Calculated properties

According to r²SCAN, cubic ScMgAgAl in F-43m, No. 216 (remark: metallic, and in good metals electrons carry most of the heat) has a B/G ratio of 2.06, a longitudinal wave speed c_L of 5.27 km/s, a S-wave velocity V_S of 2.86 km/s, a mean sound velocity v_m of 3.19 km/s, a Debye characteristic temperature of 357 K and a κ_ph,min of 0.86 W/(m K).

At the r2SCAN+rVV10 level, RbScPuBr6 in P-31c shows a B/G ratio of 2.83, a longitudinal wave speed c_L of 2.18 km/s, a S-wave velocity V_S of 1.07 km/s, a mean sound velocity v_m of 1.20 km/s, a Debye characteristic temperature of 107 K and a κ_ph,min of 0.22 W/(m K).

According to r2SCAN+U, orthorhombic Ba2YCr3O7 in Pmmm, No. 47 has a B/G ratio of 1.63, a longitudinal wave speed c_L of 6.56 km/s, a S-wave velocity V_S of 3.81 km/s, a mean sound velocity v_m of 4.22 km/s, a Debye characteristic temperature of 528 K and a κ_ph,min of 1.4 W/(m K).

According to r²SCAN, rhombohedral Ti8C3ON4 in R-3m, No. 166 (remark: metallic, and in good metals electrons carry most of the heat) has a B/G ratio of 1.40, a longitudinal wave speed c_L of 10.1 km/s, a S-wave velocity V_S of 6.13 km/s, a mean sound velocity v_m of 6.77 km/s, a Debye characteristic temperature of 944 K and a κ_ph,min of 2.7 W/(m K).